Calculations on orthorhombic Y₂TiO₅ with r2SCAN meta-GGA yield an elastic stiffness C44 of 102 GPa, an elastic stiffness C55 of 58.9 GPa and an elastic stiffness C66 of 71.8 GPa.

With r2SCAN meta-GGA, we obtain for orthorhombic LuCuS₂ (space group Pnma, orthorhombic) an elastic stiffness C44 of 30.9 GPa, an elastic stiffness C55 of 48.0 GPa and an elastic stiffness C66 of 32.4 GPa.

Calculations on triclinic ZnPO₃F (space group P1̄, triclinic) with r2SCAN meta-GGA yield an elastic stiffness C24 of -6.1 GPa, an elastic stiffness C25 of 6.0 GPa, an elastic stiffness C26 of -7.0 GPa, an elastic stiffness C34 of -7.0 GPa, an elastic stiffness C35 of 7.2 GPa and an elastic stiffness C36 of -2.4 GPa.

Calculations on MnTeSe4 (space group C2/m) with r²SCAN+rVV10 yield an elastic stiffness C46 of -2.5 GPa.

With r2SCAN meta-GGA, we obtain for tetragonal Ti₄WRu₅ (space group P4/mmm, tetragonal) an elastic stiffness C11 of 443 GPa, an elastic stiffness C12 of 129 GPa, an elastic stiffness C13 of 171 GPa, an elastic stiffness C33 of 410 GPa, an elastic stiffness C44 of 107 GPa and an elastic stiffness C66 of 103 GPa.

Calculations on Tl5V3Cl12 (space group P-62m) with r²SCAN+U+rVV10 yield an elastic stiffness C11 of 39.0 GPa, an elastic stiffness C12 of 28.0 GPa, an elastic stiffness C13 of 18.3 GPa, an elastic stiffness C33 of 53.3 GPa and an elastic stiffness C44 of 14.4 GPa.

With r²SCAN+rVV10, we obtain for orthorhombic Ba₃Ni (space group Cmmm, orthorhombic) (remark: elastically unstable) an elastic stiffness C44 of -7.5 GPa, an elastic stiffness C55 of 4.8 GPa and an elastic stiffness C66 of 11.9 GPa.

With r2SCAN meta-GGA, we obtain for triclinic Zr₁₅N₁₆ (space group P1̄, triclinic) an elastic stiffness C44 of 141 GPa, an elastic stiffness C55 of 167 GPa, an elastic stiffness C66 of 162 GPa, an elastic stiffness C14 of -10.5 GPa, an elastic stiffness C15 of 23.6 GPa and an elastic stiffness C16 of -20.7 GPa.

Calculations on monoclinic Na₂Pr₄O₂Cl₉ (space group P2₁/m, monoclinic) with r2SCAN meta-GGA yield an elastic stiffness C46 of 1.0 GPa.

Calculations on monoclinic Sr₃InP (space group C2/m, monoclinic) with r²SCAN+rVV10 yield an elastic stiffness C44 of 18.2 GPa, an elastic stiffness C55 of 6.1 GPa, an elastic stiffness C66 of 10.0 GPa, an elastic stiffness C15 of -10.7 GPa, an elastic stiffness C25 of 1.0 GPa and an elastic stiffness C35 of -5.5 GPa.

With r2SCAN meta-GGA, we obtain for triclinic CaAsP₂ (space group P1̄, triclinic) an elastic stiffness C45 of -7.8 GPa, an elastic stiffness C46 of 8.2 GPa and an elastic stiffness C56 of 5.3 GPa.

With r2SCAN meta-GGA, we obtain for ZrNiAl3 (space group Pnma) an elastic stiffness C44 of 110 GPa, an elastic stiffness C55 of 61.0 GPa and an elastic stiffness C66 of 87.2 GPa.

With r2SCAN meta-GGA, we obtain for Y5Rh4In (space group P4/mmm) an elastic stiffness C11 of 148 GPa, an elastic stiffness C12 of 71.2 GPa, an elastic stiffness C13 of 80.6 GPa, an elastic stiffness C33 of 115 GPa, an elastic stiffness C44 of 38.5 GPa and an elastic stiffness C66 of 34.1 GPa.

Calculations on rhombohedral Mn₂HfTiO₆ (space group R3, rhombohedral) with r²SCAN+U yield an elastic stiffness C15 of -7.3 GPa.

With r2SCAN meta-GGA, we obtain for monoclinic Sc₃CuGe₃ (space group C2/m, monoclinic) an elastic stiffness C46 of 3.3 GPa.

Calculations on Y2IrPd (space group Fm-3m) with r2SCAN meta-GGA yield an elastic stiffness C11 of 170 GPa, an elastic stiffness C12 of 91.9 GPa and an elastic stiffness C44 of 42.5 GPa.